DFT results

Task: estimate the PBE+D3(BJ) result for AlB₂P₂Sb(11-20) surface (space group P3m1, trigonal) (7.2 Å thick film).
Answer: theoretical smallest direct gap 0.626 eV

Q: What does DFT-PBE give for NbSiAs(100) surface (space group P4/nmm, tetragonal) (7.0 Å thick film)?
A: The work function is 4.44 eV.

Task: estimate the optB88-vdW result for a sheet of W2SSe3 (space group C2/m) (1 layer).
Answer: cleavage energy 0.40 J/m2

Task: estimate the PBE+D3(BJ) result for a 2D sheet of CdI2-type TiTe₂ (2 ML).
Answer: cleavage energy 0.66 J/m2

Task: estimate the rev-vdW-DF2 result for a 2D sheet of α-GeSe (1 monolayer).
Answer: formation energy -0.13 eV/atom

Q: What does DFT (LDA) give for Au₃Zn(111) surface (space group Pm-3m, cubic) (4.6 Å thick film)?
A: The work function is 5.21 eV.

Q: What does SevenNet-l3i5 (machine-learned potential) give for a carbon-for-nitrogen substitution (site 1 of 2) in β-Si₃N₄ (space group P6₃/m, hexagonal) (on 1 of 16 sublattice sites)?
A: The substitution energy is 3.63 eV.

Task: estimate the DFT-PBE result for In₂AlGaO₆ (space group R3, rhombohedral) (remark: doubtful).
Answer: hole mass (harmonic mean over directions) 1.727 m_e

Q: What does DFT-PBE give for a neutral oxygen vacancy (next to 3 Sn) in ordered Sn₀.₅Ge₀.₅O₂ (space group Pmn2₁, orthorhombic) (24-atom supercell)?
A: The theoretical widest gap near the Fermi level is 0.752 eV and the theoretical gap between filled and empty levels is 0.752 eV.

Task: estimate the DFT-PBEsol result for NaLaCd₄P₄(100) surface (space group P2/m, monoclinic) (7.0 Å thick film).
Answer: mean distance to the nearest neighbour 2.605 Å, distance between the film's outermost nuclei 4.834 Å and shortest distance between two atoms 2.483 Å

Q: What does DFT-PBEsol give for a nitrogen-for-oxygen substitution (site 4 of 4) in YScSi₂O₇ (space group C2, monoclinic) (x_N = 4.76%) (remark: doubtful)?
A: The largest spin moment on one atom is 0.521 μB.

Q: What does GFN1-xTB (tight binding) give for Nb₂Mo₂Se₃S₃ (space group Pm, monoclinic)?
A: The volume is 18.1 Å³/atom.